DFT results

Compound, Symmetry, experimental value, Functional, Unit-cell edge length a [Å]
CeB₆ (cerium hexaboride), Pm-3m, a = 4.141 Å (cubic hexaboride), SCAN, 4.119